Simulation summary

At the optB88-vdW level, Pd8Al (I4/mmm, no. 139) (remark: doubtful: it includes the strain energy of another functional's geometry) shows an enthalpy of formation of -0.3 eV atom⁻¹. At the r2SCAN meta-GGA level, W2GaC (R3m, no. 160) ((0001)-plane biaxial strain: +2.4%) (remark: doubtful) shows an elastic strain energy of 8.867 meV per atom.